DFT results

| compound | theory | d$_{TS}$(Ti-C), breaking bond [Å] | modulus of the imaginary harmonic frequency of the transition structure on a rigid slab [1/cm] | transition-state net Bader charge of the adsorbate [e] | ZPE difference between transition state and initial state [eV] |
|---|---|---|---|---|---|
| the reaction Ti(CH3)2(Cp)* → Ti(CH3)(Cp)* + CH3* on Si/Ti-terminated C54-TiSi2(131) (axes a < b < c) | rev-vdW-DF2 | 2.79 | 169 | -0.46 | -0.03 |